DFT results

With HSE06 (relaxed in HSE06), we obtain for the H2 interstitial in amorphous In-Zn oxide with a cation ratio of In:Zn = 5:1 (remark: a learned potential made the glass; not checked against measurements) a std. dev. among sites neighboring voids of the lowest single-hop activation barrier from H2 to one metal-coordinated H plus a hydroxyl (charge 0) of 0.23 eV and a standard deviation σ over sites neighbouring voids of the smallest energy barrier for H2 to reach another site in one jump in the 0 charge state of 0.47 eV.
With LDA, we obtain for polar orthorhombic (Pca21) Hf0.5Zr0.5O2 with Ce on 25% of the cation sites (stress-free, one quasi-random Hf12Zr12Ce8O64 cell, single domain, axis 1 the long one and 3 along the polarization as counted from fluorite) (remark: not checked against measurements; the polar phase is strongly distorted; functionals disagree widely) a d33 of -2.4 pm/V and a substrate-clamped piezoelectric response d33,f along c of -1.62 pm/V.